Calculations on the (100) face of RbCaF3 (rubidium calcium fluoride) [P4/mbm] (12.5 Å thick film) with GGA-PBEsol yield an electron affinity of 1.53 eV.

With r²SCAN+rVV10, we obtain for the Au1 Mn1 O3 (100) surface [P21/m] (4.4 Å thick film) (remark: not the ground state) an electron affinity of 5.28 eV.

Calculations on a 2D form of CdI2 (cadmium iodide) [P-3m1] (N = 4 layers) with HISS+SOC yield an electron affinity of 3.65 eV.

Calculations on the Cs2 Pd1 Te2 (100) surface [Immm] (8.1 Å thick film) with r²SCAN+rVV10 yield an electron affinity of 2.32 eV.